Y2O3(110) (Ia-3) grown on AlP(110) (F-43m) by r2SCAN+rVV10 → work of separation 2.12 J/m², shortest distance across 1.78 Å, interface dipole -2.96 eV
SrBiO3(10-1) (P21/c) grown on GeO2(110) (P42/mnm) by r2SCAN+rVV10 → work of separation 2.03 J/m², shortest distance across 1.81 Å, interface dipole -2.51 eV
MgCu2(110) (Fd-3m) grown on SrCN2(01-12) (R-3m) by r2SCAN+rVV10 (remark: this method failed a lab check: work of separation) → work of separation 0.98 J/m²
ScRh3(100) (Pm-3m) grown on ZrO2(001) (P42/nmc) by r2SCAN+rVV10 (remark: this method failed a lab check: work of separation) → work of separation 2.34 J/m²
Al2O3(100) (C2/m) grown on SiGe(110) (F-43m) by r2SCAN+rVV10 → work of separation 0.29 J/m², shortest distance across 1.71 Å, interface dipole -0.78 eV
Co(111) (Fm-3m) grown on Mg2Ge(111) (Fm-3m) by r2SCAN+rVV10 (remark: this method failed a lab check: work of separation) → work of separation 1.91 J/m²
AlGaAs2(112) (P-4m2) [zincblende (110)] grown on AlGaN2(100) (Pmc21) [wurtzite (11-20)] by r2SCAN+rVV10 → work of separation 1.34 J/m², shortest distance across 1.88 Å, interface dipole 0.11 eV
CuZn(110) on ReB2(11−20) (rhenium diboride structure) by r2SCAN+rVV10 → work of separation 3.74 J/m², work of adhesion (at most twice the metal's surface energy) 3.23 J/m², contact angle 0 degrees, spacing 1.83 Å